First-principles data

We ran DFT-HSE06 on interstitial C at the interfaces of SiO2 with both polar surfaces of 4H-SiC (4.2 Å into the 4H-SiC from interface 1, the Si face, (0001), of 4H-SiC against SiO2, bonded to 1 C + 2 Si at charge +2, bonded to 1 C + 3 Si at charge -2) (remark: one site in one model; one charge is only metastable; its depth differs with its charge; this method missed its lab check) and found that its vertical level above valence band of 4H-SiC (charge -1 to -2) is 3.48 eV, its relaxation energy after the vertical transition (charge -1 to -2) is 0.29 eV, its vertical level above valence band of 4H-SiC (charge -2 to -1) is 2.86 eV, its relaxation energy after the vertical transition (charge -2 to -1) is 0.32 eV and its mass-weighted displacement ΔQ between the charge states (-1/-2) is 0.8 amu^½ Å.